DFT results

Within r²SCAN ΔSCF, a metal with a share of the trapped electrons at interstitial H (charge -1; with two electrons trapped on metals) in non-crystalline In-Ga oxide of metal composition In:Ga = 1:5 (remark: not checked against measurements; a learned potential made the glass; some sites may ionize in a larger cell; some sites aren't minima in HSE06; most sites include a lasting rearrangement of the glass; most sites are probably less stable than at charge +1) is found to have a 1-standard-deviation spread of the Ga 2p XPS chemical shift over the 35 sites at which that atom is gallium of 0.25 eV.